First-principles data

Fr2Ag5AuS4 in C2/m was studied in HSE06 hybrid DFT (remark: doubtful: it includes the strain energy of another functional's geometry), where its ΔE_mix vs. P-3m1 FrAg3S2 and P-3m1 FrAu3S2 equals -5.705 meV/atom.